Calculated properties

CuPd4Sb3Y2 in P-4m2 by r2SCAN → ε2 at 0.5 eV excluding the intraband (Drude) term 65, ε2 at 0.75 eV excluding the intraband (Drude) term 46, ε2 at 1 eV excluding the intraband (Drude) term 27, ε2 at 1.25 eV excluding the intraband (Drude) term 19, ε2 at 1.5 eV excluding the intraband (Drude) term 16, ε2 at 2 eV excluding the intraband (Drude) term 10